H3B7O9 (R3) / DFT (PBE) / calculated density 0.70 g cm⁻³ / energy above the convex hull of competing phases 24 meV/atom / cohesive energy 5.99 eV per atom